Simulation summary

rhombohedral Fe6IrGa (R-3m, rhombohedral) | PBEsol | lowest zone-center optical phonon frequency (negative if imaginary) 105.2 cm^-1